{"compound": "PbGeS3", "space_group": "P2_1/c", "method": "r²SCAN+rVV10", "band-gap shift per unit pressure [meV/GPa]": -40.6, "theoretical bandgap volume deformation potential α_V [eV]": 1.05, "bulk modulus [GPa]": 25.8}
{"compound": "Mg4ZnO5", "space_group": "C2/m", "method": "r2SCAN", "band-gap shift per unit pressure [meV/GPa]": 45.7, "theoretical bandgap volume deformation potential α_V [eV]": -7.84, "theoretical hydrostatic deformation potential of the lowest direct gap (dE/d ln V) [eV]": -8.13, "bulk modulus [GPa]": 171}
{"compound": "LiMnBO3", "space_group": "P-6", "method": "r²SCAN+U", "band-gap shift per unit pressure [meV/GPa]": 9.4, "theoretical bandgap volume deformation potential α_V [eV]": -0.96, "theoretical hydrostatic deformation potential of the lowest direct gap (dE/d ln V) [eV]": -0.96, "relative change in magnetic moment per unit volumetric strain, (dM/M)/(dV/V)": 0.08, "bulk modulus [GPa]": 101}
{"compound": "Ba3Si4P6", "space_group": "P2_1/m", "method": "r2SCAN", "band-gap shift per unit pressure [meV/GPa]": -26.1, "theoretical bandgap volume deformation potential α_V [eV]": 1.41, "theoretical hydrostatic deformation potential of the lowest direct gap (dE/d ln V) [eV]": 1.41, "bulk modulus [GPa]": 54.0}
{"compound": "BiGaS3", "space_group": "Ama2", "method": "r²SCAN+rVV10", "band-gap shift per unit pressure [meV/GPa]": 1.7, "theoretical bandgap volume deformation potential α_V [eV]": -0.04, "theoretical hydrostatic deformation potential of the lowest direct gap (dE/d ln V) [eV]": 2.86, "bulk modulus [GPa]": 24.1}
{"compound": "Sr3Al2P4", "space_group": "C2/c", "method": "r2SCAN", "band-gap shift per unit pressure [meV/GPa]": -35.5, "theoretical bandgap volume deformation potential α_V [eV]": 1.96, "theoretical hydrostatic deformation potential of the lowest direct gap (dE/d ln V) [eV]": 1.96, "bulk modulus [GPa]": 55.2}
{"compound": "Cu2RuO5", "space_group": "P4mm", "method": "r²SCAN+rVV10", "band-gap shift per unit pressure [meV/GPa]": -0.9, "theoretical bandgap volume deformation potential α_V [eV]": 0.01, "theoretical hydrostatic deformation potential of the lowest direct gap (dE/d ln V) [eV]": -0.03, "relative change in magnetic moment per unit volumetric strain, (dM/M)/(dV/V)": 0.03, "bulk modulus [GPa]": 16.3}
{"compound": "LaTa2O5N", "space_group": "P21", "method": "r2SCAN", "band-gap shift per unit pressure [meV/GPa]": 12.9, "theoretical bandgap volume deformation potential α_V [eV]": -2.27, "theoretical hydrostatic deformation potential of the lowest direct gap (dE/d ln V) [eV]": -1.89, "bulk modulus [GPa]": 176}
{"compound": "AgCuPO4", "space_group": "P21/c", "method": "r2SCAN", "band-gap shift per unit pressure [meV/GPa]": 7.9, "theoretical bandgap volume deformation potential α_V [eV]": -0.49, "theoretical hydrostatic deformation potential of the lowest direct gap (dE/d ln V) [eV]": -0.50, "relative change in magnetic moment per unit volumetric strain, (dM/M)/(dV/V)": 0.07, "bulk modulus [GPa]": 62.3}
{"compound": "C22H16N2O14", "space_group": "P-1", "method": "r²SCAN+rVV10", "band-gap shift per unit pressure [meV/GPa]": 2.1, "theoretical bandgap volume deformation potential α_V [eV]": -0.03, "theoretical hydrostatic deformation potential of the lowest direct gap (dE/d ln V) [eV]": -0.14, "bulk modulus [GPa]": 16.8}
{"compound": "PtVO4", "space_group": "I4_1md", "method": "r2SCAN", "band-gap shift per unit pressure [meV/GPa]": 1.1, "theoretical bandgap volume deformation potential α_V [eV]": -0.28, "theoretical hydrostatic deformation potential of the lowest direct gap (dE/d ln V) [eV]": -0.35, "relative change in magnetic moment per unit volumetric strain, (dM/M)/(dV/V)": 0.71, "bulk modulus [GPa]": 258}
{"compound": "LaSb3O9", "space_group": "Cmcm", "method": "r2SCAN", "band-gap shift per unit pressure [meV/GPa]": 59.9, "theoretical bandgap volume deformation potential α_V [eV]": -8.99, "theoretical hydrostatic deformation potential of the lowest direct gap (dE/d ln V) [eV]": -8.99, "bulk modulus [GPa]": 150}
{"compound": "C12H8CoN4O2", "space_group": "P2_1/c", "method": "r²SCAN+rVV10", "band-gap shift per unit pressure [meV/GPa]": -41.0, "theoretical bandgap volume deformation potential α_V [eV]": 0.57, "theoretical hydrostatic deformation potential of the lowest direct gap (dE/d ln V) [eV]": 0.57, "relative change in magnetic moment per unit volumetric strain, (dM/M)/(dV/V)": 0.09, "bulk modulus [GPa]": 14.0}
{"compound": "C8H20Cl4N2Pb", "space_group": "P2_1/c", "method": "r²SCAN+rVV10", "band-gap shift per unit pressure [meV/GPa]": -76.4, "theoretical bandgap volume deformation potential α_V [eV]": 1.19, "theoretical hydrostatic deformation potential of the lowest direct gap (dE/d ln V) [eV]": 1.17, "bulk modulus [GPa]": 15.6}
{"compound": "CsRe3O6F10", "space_group": "P-1", "method": "r2SCAN", "band-gap shift per unit pressure [meV/GPa]": -72.2, "theoretical bandgap volume deformation potential α_V [eV]": 0.71, "theoretical hydrostatic deformation potential of the lowest direct gap (dE/d ln V) [eV]": 0.62, "bulk modulus [GPa]": 9.8}
{"compound": "chromium antimonate (CrSbO4)", "space_group": "I-4m2", "method": "r²SCAN+U", "band-gap shift per unit pressure [meV/GPa]": 9.7, "theoretical bandgap volume deformation potential α_V [eV]": -1.57, "theoretical hydrostatic deformation potential of the lowest direct gap (dE/d ln V) [eV]": -4.91, "relative change in magnetic moment per unit volumetric strain, (dM/M)/(dV/V)": 0.14, "bulk modulus [GPa]": 162}